Simulation summary

rhombohedral BiScTe3 in #160 by rVV10 -> reciprocal of the direction-averaged inverse hole effective mass 0.395 m_e, isotropic shear modulus μ (Hill approximation) 19.53 GPa, E_Hill 49.17 GPa, C11 66.80 GPa, C12 20.43 GPa
Zn4AgLa5, thin film exposing the (110) face, ~8 Å thick by HSE06 -> computed Eg 0.00 eV
tetragonal Ag2Mo5 in #139, Zn incorporated on the Ag sublattice (ZnAg), 10% Zn-doped by HSE06 (remark: doubtful: the cells may differ in a second way, such as a distortion that only some of them made, so their differences needn't come from the stated change) -> mean density of states in a window of roughly ±0.4 eV centred on EF 0.525 states/eV per atom
rhombohedral Zn4MgS4Te in #160 by r2SCAN -> reciprocal of the direction-averaged inverse hole effective mass 0.330 m_e
Cd2HfSnO6 in R3, Bi substituting for Sn, 1 in 4 by r2SCAN -> computed largest spacing between adjacent energy levels near the Fermi level 0.916 eV, computed HOMO-LUMO gap 0.000 eV
orthorhombic SrN6 in #70, S incorporated on the N sublattice (SN) (3-fold site), substituted fraction x = 1/36 by PBEsol -> substitution energy E_sub 1.34 eV
rhombohedral Zr6NO in #148, As incorporated on the N sublattice (AsN), substituted fraction x = 1/4 by LDA -> mean density of states in a window of roughly ±0.4 eV centred on EF 0.713 states/eV per atom
tetragonal GaZn3Pt4Sr2 in #115, neutral antisite Pt on the Zn sublattice (PtZn) (5-fold site), pure-element reservoirs, 30-atom supercell by PET-MAD-S 1.6 (machine-learned potential) -> ΔEf 0.80 eV